compound	case	theory	remark	result
Si0.75Ge0.25 on (001) Si with Al substitution for either Ge or Si at the interface	1.69×10¹⁴ per cm²	r²SCAN	the alloy is an ordered stand-in	energy of the substitutional solute deep inside the Si region, relative to the primary interface site 0.18 eV; E(Si site, 6th atomic layer of Si) − E(main interface site) 0.18 eV; dopant energy on the Si lattice site in the third Si atomic layer from the interface, relative to the primary interface site 0.15 eV; relative energy (Si site in the 2nd Si atomic layer vs. main interface site) 0.13 eV; energy difference ΔE for Si-site substitution in the first Si atomic layer, measured from the main interface site 0.14 eV; site energy w.r.t. the main interface site (substituting for Si, 1st Si0.75Ge0.25 atomic layer) 0.04 eV
N in place of Si at the interface of NiSi(212) on Si(001)	1.69×10¹⁴ per cm²	HSE	another sort of site lies lower; the contact is strongly strained; an idealized interface; the same calculation in r2SCAN failed its lab check	dopant energy on the Si lattice site in the third Si atomic layer from the interface, relative to the primary interface site 0.06 eV; relative energy (Si site in the 2nd Si atomic layer vs. main interface site) 0.00 eV; ΔE (interface interstitial minus main interface site) -1.01 eV; substitutional impurity energy on the silicon site in the bulk region of NiSi, referenced to the principal interface site 3.10 eV
Ti substituting for Co at the sevenfold-coordinated CoSi2(001)/Si(001) interface	1.69×10¹⁴ per cm²	HSE	another sort of site lies lower; the contact is strongly strained; a lone dopant may differ; an idealized interface; the same calculation in r2SCAN failed its lab check	ΔE (interface interstitial minus main interface site) -1.59 eV; site energy w.r.t. the main interface site (substituting for Co, 1st CoSi2 atomic layer) 0.00 eV; substitutional impurity energy on the cobalt site in the bulk region of CoSi2, referenced to the principal interface site 0.70 eV
Se occupying the Si site at the SiO2/Si(001) boundary, abrupt model	1.69×10¹⁴ per cm²	r²SCAN	another sort of site lies lower; energies inside the oxide are probably several eV too high; a lone dopant may differ; an idealized interface; this method failed its lab check	energy of the substitutional solute deep inside the Si region, relative to the primary interface site 0.73 eV; E(Si site, 6th atomic layer of Si) − E(main interface site) 0.79 eV; dopant energy on the Si lattice site in the third Si atomic layer from the interface, relative to the primary interface site 0.22 eV; relative energy (Si site in the 2nd Si atomic layer vs. main interface site) 0.00 eV; energy difference ΔE for Si-site substitution in the first Si atomic layer, measured from the main interface site 3.18 eV; E(X_O, interface) − E(X, main interface site) -0.95 eV
Te substituting for Si at the C54-TiSi2(111)/Si(001) interface	1.12×10¹⁴ per cm²	r²SCAN	an idealized interface; this method failed its lab check	relative energy of a dopant substituting for Si in bulk C54 TiSi2 (main interface site = 0) 1.27 eV
TiSi(101)/Si(001), H interstitial at the interface	1.69×10¹⁴ per cm²	r²SCAN	an idealized interface; this method failed its lab check	ΔE (interstitial in Si bulk minus main interface site) 1.48 eV; ΔE (interface interstitial minus main interface site) 0.00 eV; energy difference, bulk interstitial in TiSi minus principal interface site -0.01 eV
H as an interstitial at the interface of NiSi(101) on Si(111)	1.95×10¹⁴ per cm²	r²SCAN	an idealized interface; this method failed its lab check	ΔE (interstitial in Si bulk minus main interface site) 1.69 eV; ΔE (interface interstitial minus main interface site) 0.00 eV; energy difference, bulk interstitial in NiSi minus principal interface site 1.02 eV
CoSi2/Si(001) contact with the sevenfold interface structure and Sn dopant atoms on interfacial Si sites	1.69×10¹⁴ per cm²	HSE	the contact is strongly strained; a lone dopant may differ; an idealized interface; the same calculation in r2SCAN failed its lab check	energy of the substitutional solute deep inside the Si region, relative to the primary interface site 0.23 eV; dopant energy on the Si lattice site in the third Si atomic layer from the interface, relative to the primary interface site 0.15 eV; dopant energy on the Si lattice site in the second CoSi2 atomic layer from the interface, relative to the primary interface site 0.00 eV; substitutional impurity energy on the silicon site in the bulk region of CoSi2, referenced to the principal interface site 1.02 eV
Al in place of Si at the interface of TiSi(010) on Si(110)	1.59×10¹⁴ per cm²	r²SCAN	the contact is strongly strained; an idealized interface; this method failed its lab check	energy of the substitutional solute deep inside the Si region, relative to the primary interface site 1.38 eV; relative energy when substituting for Si in the 5th Si atomic layer (main interface site = 0) 1.24 eV; dopant energy on the Si lattice site in the third Si atomic layer from the interface, relative to the primary interface site 1.00 eV; energy difference ΔE for Si-site substitution in the first Si atomic layer, measured from the main interface site 0.00 eV; site energy w.r.t. the main interface site (substituting for Si, 1st TiSi atomic layer) 0.22 eV; substitutional impurity energy on the silicon site in the bulk region of TiSi, referenced to the principal interface site 1.34 eV
Si0.5Ge0.5/Si(111) heterojunction with Cu incorporated interstitially at the interface	1.95×10¹⁴ per cm²	r²SCAN	another sort of site lies lower; the alloy is an ordered stand-in	ΔE (interstitial in Si bulk minus main interface site) 0.00 eV; ΔE (interface interstitial minus main interface site) 0.00 eV; energy difference, bulk interstitial in Si0.5Ge0.5 minus principal interface site 0.25 eV; substitutional impurity energy on the germanium site in the bulk region of Si0.5Ge0.5, referenced to the principal interface site 0.02 eV; substitutional impurity energy on the silicon site in the bulk region of Si0.5Ge0.5, referenced to the principal interface site -0.03 eV
Si0.5Ge0.5/Ge(001) heterojunction with F incorporated interstitially at the interface	1.55×10¹⁴ per cm²	r²SCAN	the alloy is an ordered stand-in	ΔE (interstitial in Ge bulk minus main interface site) 0.26 eV; ΔE (interface interstitial minus main interface site) 0.00 eV; energy difference, bulk interstitial in Si0.5Ge0.5 minus principal interface site 0.11 eV
O in place of As at the interface of Pd(001) on GaAs(001)	1.56×10¹⁴ per cm²	r²SCAN	an idealized interface; this method failed its lab check on Si and Ge	substitutional impurity energy on the arsenic site in the bulk region of GaAs, referenced to the principal interface site 1.51 eV; energy on the As site in the eighth atomic layer of GaAs relative to the main interface site 1.42 eV; energy on the As site in the fourth atomic layer of GaAs relative to the main interface site 0.89 eV; dopant energy on the As lattice site in the second GaAs atomic layer from the interface, relative to the primary interface site 0.00 eV